Formula	Space group	Functional	B0 [GPa]
Ta3Re3BeSi2	P-62m	DFT-r2SCAN	278
Gd₃Mg₄Ag₈	Fm3̄m	DFT-r2SCAN	66